DFT results

r2SCAN+rVV10 run on gaseous trichlorooxovanadium (VOCl3), V atom (bonded to O and 3 Cl), gas phase, single molecule finished: d_V-O = 1.56 Å, shortest V–Cl bond length = 2.13 Å, longest V–Cl bond length = 2.14 Å